Formula  Space group  System  Method  Remark  Result
monoclinic MoWTi2C4  P2/m, #10  -  LAK  doubtful: it includes the strain energy of another functional's geometry  ΔHf -0.47 eV atom⁻¹
cubic SnCoFe2  F-43m, #216  -  BEEF-vdW  -  atomic volume 13.5 A^3/atom
tetragonal Al8NP7  P-4m2, #115  -  AM05  -  atomic volume 19.1 A^3/atom
cubic InMgSrLa  F-43m, #216  -  r2SCAN  -  average DOS within approximately ±0.2 eV of the Fermi level 0.626 states/eV per atom; mean Fermi speed 3.565 10⁵ m/s; ħω_p (directional average) 2.761 eV; directionally averaged resistivity–mean free path product 28.93 10⁻¹⁶ Ω m²
hexagonal HfP2  P6/mmm, #191  -  rMS-RPBEl  -  atomic volume 16.0 A^3/atom
tetragonal Ga2MgGeN4  I-42m, #121  uniaxial strain ε = -0.5% along [001]  HSE06  -  atomic volume 11.5 A^3/atom
B2 PdAl  Pm-3m  +2.4% biaxial strain in the (001) plane, other dimensions held  SG4  -  average DOS within approximately ±0.2 eV of the Fermi level 0.328 states/eV per atom; mean Fermi speed 10.24 10⁵ m/s; elastic strain energy 16.38 meV atom⁻¹; mean in-plane stress σ∥ (positive = tensile) 7.503 GPa
tetragonal CoSc2  I4/mcm, #140  -  PBEsol  without LO-TO splitting  top zone-centre optical mode 253 1/cm